Simulation summary

2H-carborundum (initialized in the wurtzite phase) was studied in r2SCAN meta-GGA, where its energy relative to the R3m structure equals 4.06 meV/atom.